europium zirconium sulfide Eu5Zr3S12 (P-62m, no. 189), 151Eu Mössbauer parameters | r2SCAN meta-GGA | average Mössbauer isomer shift (IS) referenced to EuF3: -7.6 mm/s